DFT results

r²SCAN gives an unsupported nanowire of diameter 0.55 nm with its axis along [100], made of cubic PtAl (P213) (wire stoichiometry Al4Pt4, 8 atoms in the 1D unit cell) (remark: this method missed its lab check on elements' work functions; partly reconstructed from the ideal cut) a work function Φ of 4.45 eV. r²SCAN predicts that a free-standing 0.45 nm thick (110) film of WSi2 (I4/mmm) (2 atomic layers) (remark: this method missed its lab check on elements' work functions) has a work function Φ of 4.36 eV. rev-vdW-DF2 gives adsorbed SiCl on the (110) surface of molybdenum (surface cell area 1.12 nm²) (remark: the surface itself rearranges; at best metastable in rev-vdW-DF2; a forced packing, past saturation) a φ (coverage 14.3 nm⁻²) of 5.35 eV and an average net Bader charge on each adsorbate at 14.3 nm^-2 of -0.10 e. rev-vdW-DF2 gives the N(CH3)2 adlayer on the Si/Ti-terminated C54-TiSi2(131) surface (a < b < c) (surface cell area 1.11 nm²) a φ (coverage 3.6 nm⁻²) of 3.72 eV, an average net Bader charge on each adsorbate at 3.6 nm^-2 of -0.53 e, a φ (coverage 4.5 nm⁻²) of 3.46 eV, an average net Bader charge on each adsorbate at 4.5 nm^-2 of -0.59 e, a φ (coverage 5.4 nm⁻²) of 3.26 eV and an average net Bader charge on each adsorbate at 5.4 nm^-2 of -0.62 e. rev-vdW-DF2 predicts that an adlayer of CH3O on Al/Ni-terminated NiAl(110) (0.94 nm² cell) (remark: the surface itself rearranges; at best metastable in rev-vdW-DF2; may be far too high, as forms that rebuild the surface were set aside) has a φ (coverage 12.8 nm⁻²) of 3.09 eV and an average net Bader charge on each adsorbate at 12.8 nm^-2 of -0.84 e. rev-vdW-DF2 predicts that Cd/1H-TaS2 monolayer with one upper-face S monovacancy (one Cd atom, no substrate) (adatom arriving from the upper side, at its relaxed position, 47-atom periodic layer) has an E_vac − EF on the atom's side of 5.57 eV. rev-vdW-DF2 gives adsorbed CH3 on the (111) surface of copper (surface cell area 0.9 nm²) a φ (coverage 1.1 nm⁻²) of 4.67 eV, an average net Bader charge on each adsorbate at 1.1 nm^-2 of -0.30 e, a φ (coverage 3.3 nm⁻²) of 4.18 eV, an average net Bader charge on each adsorbate at 3.3 nm^-2 of -0.32 e, a φ (coverage 4.4 nm⁻²) of 4.01 eV and an average net Bader charge on each adsorbate at 4.4 nm^-2 of -0.33 e. rev-vdW-DF2 gives an adlayer of AlCl on Al-terminated θ-CuAl2(001) (1.46 nm² cell) a φ (coverage 0.7 nm⁻²) of 4.27 eV, an average net Bader charge on each adsorbate at 0.7 nm^-2 of -0.38 e, a φ (coverage 2.7 nm⁻²) of 5.12 eV, an average net Bader charge on each adsorbate at 2.7 nm^-2 of -0.13 e, a φ (coverage 4.1 nm⁻²) of 4.93 eV and a φ (coverage 8.2 nm⁻²) of 5.38 eV. r2SCAN+rVV10 predicts that free-standing graphene with a four-atom hole (one C and its three neighbours) (in a periodic sheet of 68 atoms) has a work function of 4.84 eV. r2SCAN+rVV10 predicts that a coherent epitaxial Re film on Pd(100) (2 ML thick) (remark: the slab's magnetism may be an artefact) has a WF of 4.74 eV, a shortest interfacial bond length to substrate Pd of 2.76 Å, a Bader charge per atom in the first layer of 0.30 e, a magnitude of the topmost atomic layer's Hirshfeld magnetic moment per atom (spin only) of 0.00 Bohr magnetons and a d-band center of the top layer relative to the Fermi level of -0.72 eV. rev-vdW-DF2 predicts that an adlayer of CH2CHCHCH2 on Ru(0001) (1.02 nm² cell) has a φ (coverage 1.0 nm⁻²) of 4.50 eV, an average net Bader charge on each adsorbate at 1.0 nm^-2 of -0.43 e, a φ (coverage 2.0 nm⁻²) of 3.98 eV, an average net Bader charge on each adsorbate at 2.0 nm^-2 of -0.51 e, a φ (coverage 2.9 nm⁻²) of 3.74 eV and an average net Bader charge on each adsorbate at 2.9 nm^-2 of -0.54 e. r²SCAN gives a freestanding 0.96 nm (100) film of cubic Ir (Fm-3m) (5-layer slab) (remark: this method missed its lab check on elements' work functions) a work function Φ of 5.65 eV. r2SCAN+rVV10 predicts that Cl adsorbed on clean Al(100), coverage 3.1 nm⁻² (1.27 nm² surface cell) (remark: a rebuilt layer, which a real surface needn't reach; this method missed its lab check on level shifts) has a Φ of 5.19 eV and a modification-induced work function change, ΔΦ of 0.77 eV. rev-vdW-DF2 gives the (110) facet of CoSi2, Co/Si-terminated, with adsorbed CHC (surface cell area 1.21 nm²) (remark: the surface itself rearranges; at best metastable in rev-vdW-DF2) a φ (coverage 9.9 nm⁻²) of 3.59 eV and an average net Bader charge on each adsorbate at 9.9 nm^-2 of -1.21 e. r2SCAN+rVV10 predicts that an Zn atom adsorbed on free-standing graphene containing a divacancy with 4 O-for-C substitutions around its edge (adatom binding site, substrate supercell of 70 atoms) has an E_vac − EF on the atom's side of 4.06 eV. rev-vdW-DF2 predicts that an adlayer of atomic O on Sc/Si-terminated ScSi(010) (axes c < a < b) (1.16 nm² cell) (remark: the surface itself rearranges) has a φ (coverage 13.8 nm⁻²) of 5.06 eV and an average net Bader charge on each adsorbate at 13.8 nm^-2 of -1.42 e.